Calculated properties

1. Nb₃TaHf₂N₆ (space group R32, no. 155): PBEsol N(E) within ~0.4 eV of EF 0.312 states/eV per atom, G_Hill 192.4 GPa, Young's modulus E in the Hill approximation 480.9 GPa, elastic tensor component C11 592.4 GPa, elastic tensor component C12 198.8 GPa, elastic tensor component C13 166.4 GPa
2. Zr6Ta3Ir2Rh (space group Cmmm), +1.5% biaxial strain in the (100) plane: PBEsol N(E) within ~0.4 eV of EF 0.899 states/eV per atom, E_strained − E_unstrained 5.991 meV atom⁻¹, mean in-plane stress σ∥ (positive = tensile) 3.376 GPa
3. Zn₂Cu₂La (space group Fmmm, no. 69): AM05 N(E) within ~0.4 eV of EF 0.645 states/eV per atom
4. Bi₄Te₃O₄ (space group Amm2, no. 38), using the Bi₄Se₃O₄ cell parameters: optB86b-vdW N(E) within ~0.4 eV of EF 0.119 states/eV per atom
5. In₂PdNi (space group P4/mmm, no. 123): SCAN N(E) within ~0.4 eV of EF 0.411 states/eV per atom
6. GdIr2Si2 (space group I4/mmm), -2% biaxial strain in the (001) plane: MGGAC N(E) within ~0.4 eV of EF 0.295 states/eV per atom, largest atomic spin magnetic moment 6.902 μB
7. AlMoTa₂N₂ (space group P4/nmm, no. 129): LDA N(E) within ~0.4 eV of EF 0.316 states/eV per atom
8. Fe₂MnRu₆Nb₃ (space group Immm, no. 71): r2SCAN (remark: doubtful: the average over energy may be far from the value at the Fermi level itself, and can even change the other way) N(E) within ~0.4 eV of EF 0.466 states/eV per atom
9. Mo₃NbS₈ (space group R3m, no. 160): rMS-RPBEl N(E) within ~0.4 eV of EF 0.321 states/eV per atom
10. SnAlCaGe₂ (space group Cm, no. 8): PBEsol N(E) within ~0.4 eV of EF 0.246 states/eV per atom, max. Γ phonon freq. (computed cell) 251.9 cm^-1
11. Ti2MoRuN2 (space group Imm2): PBEsol (remark: doubtful: it relaxed to a cell whose proportions differ from the given one's by over 8%) N(E) within ~0.4 eV of EF 0.604 states/eV per atom
12. ZrHf₂Sc₉ (space group Immm, no. 71), uniaxial [010] strain of -2.25%, laterally clamped: HSEsol N(E) within ~0.4 eV of EF 1.169 states/eV per atom, E_strained − E_unstrained 3.028 meV atom⁻¹, uniaxial stress σ (positive in tension) -1.945 GPa
13. Sn₃Ru₆TaZr₂ (space group Cmmm, no. 65): r2SCAN N(E) within ~0.4 eV of EF 0.486 states/eV per atom
14. Rh₃CoSi₈ (space group P422, no. 89): r2SCAN N(E) within ~0.4 eV of EF 0.293 states/eV per atom, max. Γ phonon freq. (computed cell) 426.4 cm^-1, E_mix (ref. CoSi₂ and RhSi₂, both I4/mcm) 13.50 meV atom⁻¹
15. Nb₂ZrCaB₈ (space group Immm, no. 71): r2SCAN N(E) within ~0.4 eV of EF 0.154 states/eV per atom
16. Au₄Pt (space group I4/m, no. 87): vdW-DF (remark: doubtful) N(E) within ~0.4 eV of EF 0.385 states/eV per atom
17. WMoNb₂ (space group Ama2, no. 40): WC N(E) within ~0.4 eV of EF 0.982 states/eV per atom
18. Rh₃IrMn₂Ta₂ (space group Fmmm, no. 69): r2SCAN (remark: doubtful: it relaxed to a cell whose proportions differ from the given one's by over 8%) N(E) within ~0.4 eV of EF 0.486 states/eV per atom, spin polarisation of the electronic states near the Fermi level -55.07 %, G_Hill 96.92 GPa, Young's modulus E in the Hill approximation 255.2 GPa, max. Γ phonon freq. (computed cell) 249.1 cm^-1, largest atomic spin magnetic moment 3.816 μB
19. VTaSe₅ (space group P1̄, no. 2): PBEsol N(E) within ~0.4 eV of EF 0.573 states/eV per atom
20. CdSnSe2 (space group C2/m): mTASK N(E) within ~0.4 eV of EF 0.119 states/eV per atom
21. La3Y3Zn3Mg2Al (space group Imm2): HSE06 N(E) within ~0.4 eV of EF 0.752 states/eV per atom
22. 1T-NbSe₂ (space group P3̄m1, no. 164): r2SCAN+D3(BJ) N(E) within ~0.4 eV of EF 0.539 states/eV per atom
23. PdZn5 (space group P2/m): HSE06 N(E) within ~0.4 eV of EF 0.210 states/eV per atom
24. Pd₄V₃Ta (space group I4mm, no. 107): r2SCAN N(E) within ~0.4 eV of EF 0.880 states/eV per atom, max. Γ phonon freq. (computed cell) 259.8 cm^-1, E_mix (ref. TaPd and VPd, both P4/nmm) 20.51 meV atom⁻¹
25. Pt₄Ge (space group Cmmm, no. 65): PBEsol N(E) within ~0.4 eV of EF 0.580 states/eV per atom, max. Γ phonon freq. (computed cell) 263.5 cm^-1
26. Zn₃PtCuMg (space group Amm2, no. 38): HSEsol N(E) within ~0.4 eV of EF 0.305 states/eV per atom, E_mix (ref. MgPt₂Zn₃ and MgCu₂Zn₃, both P6/mmm) -27.53 meV atom⁻¹
27. Pd₄La₂Mg₃Li (space group C222, no. 21): r2SCAN+SOC N(E) within ~0.4 eV of EF 0.468 states/eV per atom, E_mix (ref. Mg₂LaPd₂ and Li₂LaPd₂, both I4/mmm) -3.704 meV atom⁻¹
28. Mo₃Nb₂HfN₆ (space group P312, no. 149): r2SCAN-L N(E) within ~0.4 eV of EF 0.388 states/eV per atom
29. Ga₄Zr₃HfSb₄ (space group I4mm, no. 107): PBEsol N(E) within ~0.4 eV of EF 0.646 states/eV per atom
30. Al₃V₂ (space group P1̄, no. 2): r2SCAN N(E) within ~0.4 eV of EF 0.410 states/eV per atom
31. Y₅Si₂O₁₂ (space group C2/m, no. 12): optB88-vdW N(E) within ~0.4 eV of EF 0.533 states/eV per atom
32. In₄Ga₂P₃Bi₃ (space group Pmm2, no. 25): PBEsol N(E) within ~0.4 eV of EF 0.135 states/eV per atom, G_Hill 18.87 GPa, Young's modulus E in the Hill approximation 50.36 GPa, Poisson's ratio (Hill) 0.334, polycrystalline longitudinal sound velocity 3.479 km s⁻¹, transverse elastic wave velocity in the polycrystal 1.736 km s⁻¹